DFT results

formula, symmetry, case, observed, method, result
YClBr₂, No. 12, +0.75% biaxial strain in the (001) plane, -, HSE06+D3, calculated direct band gap 5.355 eV; elastic strain energy 0.358 meV/atom; mean biaxial stress (tension positive) 0.279 GPa
Mg₂BaO₃, No. 71, -, -, GW (G0W0 from r²SCAN), calculated direct band gap 5.431 eV
AuGaS2, I-42d, -, -, B1WC, calculated direct band gap 0.926 eV
SnNa₂BeS₄, No. 82, -, -, PBEsol, calculated direct band gap 2.293 eV
KAsF₄, No. 5, "+1.5% biaxial strain in the (001) plane, other dimensions held", -, HSE06, calculated direct band gap 6.449 eV
MgPb₄Se₅, No. 166, -, -, PBEsol, calculated direct band gap 0.253 eV
LiPN₂, No. 122, -, -, LDA, calculated direct band gap 4.495 eV
ordered Si₀.₅Ge₀.₅, No. 166, -, -, B1WC, calculated direct band gap 1.293 eV
BaMg2P2O8, R-3, -, -, HSE06, calculated direct band gap 7.478 eV
CaNa₂O₂, No. 164, -, -, DD-RSH-CAM, calculated direct band gap 5.963 eV
ThSF₂, No. 59, -, -, PBEsol, calculated direct band gap 2.520 eV
ordered Sc₀.₅In₀.₅N, No. 115, +0.75% uniaxial strain along [001], -, HSE06, calculated direct band gap 2.901 eV
In₂TlRbCl₄, No. 10, "+3.6% biaxial strain in the (010) plane, other dimensions held", -, r2SCAN, calculated direct band gap 2.656 eV
Al₃PAs₂, No. 156, -, -, RS-DDH, calculated direct band gap 2.930 eV
TiCu₃LiTe₄, No. 215, "+4.5% biaxial strain in the (111) plane, other dimensions held", -, HSEsol+SOC, calculated direct band gap 2.070 eV; elastic strain energy 25.65 meV/atom; mean biaxial stress (tension positive) 3.374 GPa
ordered Ba₀.₈Ca₀.₂Te, No. 139, -, -, RS-DDH, calculated direct band gap 2.583 eV
Al₅GaP₅As, No. 8, -2% biaxial strain in the (001) plane, -, HISS, calculated direct band gap 2.594 eV
YKS₂, No. 164, on the lattice of KBiS2, -, BEEF-vdW, calculated direct band gap 3.165 eV
GeSi7, P-4m2, -, -, HSE06, calculated direct band gap 1.274 eV
BaSrNI, No. 164, -, -, HSE06, calculated direct band gap 2.005 eV
Al₃PSb₂, No. 156, -, -, HSE06, calculated direct band gap 0.916 eV
Al₅InAs₃Sb₃, No. 156, "-1.5% biaxial strain in the (11-20) plane, other dimensions held", -, PBEsol, calculated direct band gap 0.377 eV
SnBi4Se7, P-3m1, on the lattice of SnBi4S7, -, HSE06, calculated direct band gap 0.360 eV
Al₂GaP₂Sb, No. 44, -, -, PBEsol+D3, calculated direct band gap 0.716 eV
ordered RbKSe₀.₅S₀.₅, No. 31, -0.5% biaxial strain in the (010) plane, -, HSE06, calculated direct band gap 3.070 eV
Al₂Ga₅As₄Sb₃, No. 160, -1.5% biaxial strain in the (10-10) plane, -, HISS, calculated direct band gap 0.594 eV; elastic strain energy 5.469 meV/atom; mean biaxial stress (tension positive) -2.373 GPa
ordered In₀.₅Ga₀.₅P, No. 156, -, "In0.5Ga0.5P (alloy, F-43m): band gap 1.9 eV (298 K, direct, disordered, lattice-matched to GaAs, spectroscopic ellipsometry)", LDA, calculated direct band gap 0.627 eV
Zr₂HfS₂Se₄, No. 156, -, -, HISS, calculated direct band gap 2.064 eV
AuRb₂F, No. 166, -, -, TPSS, calculated direct band gap 2.749 eV
NbOCl₂Br, No. 12, at 2 GPa, -, DD-r²SCANH, calculated direct band gap 3.747 eV
rock-salt SrO, -, "+1% uniaxial strain along [110], other dimensions held", "unstrained SrO (NaCl type, Fm-3m): smallest direct gap 5.79 eV (single crystal, 2 K, direct gap at X point)", HSE06, calculated direct band gap 4.873 eV
PtLaSb, No. 216, on the lattice of LaNiSb, -, TASK, calculated direct band gap 1.044 eV